First-principles data

[DFT-r2SCAN] P substituting for Ni at the Σ5 (310)[001] symmetric tilt grain boundary in CsCl-type NiAl, 3.86 solute atoms per nm²: minimum P-Ni distance = 2.21 Å, minimum P-Al distance = 2.34 Å, increase in normal expansion over the pure, solute-free grain boundary = 0.22 Å
[DFT-r2SCAN] (011)-twinned MnP-type NiSi with Si replaced by P at the twin boundary, 1.51 at/nm² of solute: minimum P-Ni distance = 2.18 Å, minimum P-Si distance = 2.64 Å, net atomic charge of the P solute from Bader analysis = -0.34 e, increase in normal expansion over the pure, solute-free grain boundary = 0.01 Å